DFT results

Compound & Case & Functional & Remark & Result \\
\hline
interstitial H atom in the vicinity of the a-SiO2/a-InGaZnO4 interface & site in a-InGaZnO4 at 4.0 Å from interface no. 2, bound to 1 O in the +1 state and to 1 Ga in the -1 state & HSE & one site in one model; one charge is only metastable; its depth differs with its charge; this method missed its lab check & transition level above valence band of amorphous SiO2 (+1/-1) 4.90 eV; transition level below conduction band of amorphous SiO2 (+1/-1) 2.58 eV \\
Si dangling bond (backed by three O) near the interface of SiO2 on Si(001) under 1.5% biaxial compression & 3.3 Å into the a-SiO2 from interface 2 & HSE & one site in one model; one charge is only metastable; this method missed its lab check & transition level above valence band of amorphous SiO2 (0/-1) 5.39 eV; transition level below conduction band of amorphous SiO2 (0/-1) 2.08 eV \\
Si on C's site near the interface of SiO2 on the polar faces of 4H-SiC & 3.0 Å into the 4H-SiC from interface 2, the C face, (000-1), of 4H-SiC against SiO2, at a site bonded to 4 Si & HSE & one site in one model; one charge is only metastable; this method missed its lab check & transition level above valence band of amorphous SiO2 (0/-2) 5.69 eV; transition level below conduction band of amorphous SiO2 (0/-2) 1.78 eV \\
V_O near the m-HfO2(001)/a-SiO2 interface & 2.6 Å from interface 2 on the m-HfO2 side, 4-fold Hf-coordinated site & HSE & one site in one model; this method missed its lab check & transition level above valence band of amorphous SiO2 (+1/0) 4.63 eV; transition level below conduction band of amorphous SiO2 (+1/0) 2.84 eV \\
O vacancy near the SiO2/Si3N4 interface & a-SiO2 side, 0.4 Å from interface 1, site with 2 Si nearest neighbors & HSE & one site in one model; the carrier is trapped on other atoms nearby; this method missed its lab check & transition level above valence band of amorphous SiO2 (-1/-2) 6.23 eV; transition level below conduction band of amorphous SiO2 (-1/-2) 1.24 eV \\
O vacancy near the SiO2/GaN interface, polar faces of GaN & 1.8 Å into the amorphous SiO2 from interface 2, the N face, (000-1), of GaN against SiO2, at a site bonded to 1 Ga + 1 Si & HSE & one site in one model; a metastable level; the defect moves or rebonds away from this site; not converged with the cell's size; this method missed its lab check & transition level above valence band of amorphous SiO2 (+1/0) 2.38 eV; transition level below conduction band of amorphous SiO2 (+1/0) 5.10 eV \\
an O vacancy near the interface of orthorhombic Hf0.5Zr0.5O2(100) on amorphous SiO2 & 3.0 Å into the amorphous SiO2 from interface 1, at a site bonded to 2 Si & HSE & one site in one model; a metastable level; this method missed its lab check & transition level above valence band of amorphous SiO2 (+1/0) 2.38 eV; transition level below conduction band of amorphous SiO2 (+1/0) 5.09 eV \\